First-principles data

| Crystal | Symmetry | Case | Functional | Workfunction [eV] |
|---|---|---|---|---|
| Co$_6$TaGe$_6$ | P6/mmm | (10$\bar{1}$1) surface, 7.5-Å-thick slab | r2SCAN | 4.92 |
| AlZn$_3$Zr$_4$ | P4/mmm | (110) surface, 4.3-Å-thick slab | optPBE-vdW | 3.72 |
| PdPtSc$_2$ | Fm$\bar{3}$m | (110) surface, 6.9-Å-thick slab | PBEsol | 3.77 |
| AgPd$_2$Ca$_3$ | P4/mmm | (110) surface, 10.0-Å-thick slab | BEEF-vdW | 3.09 |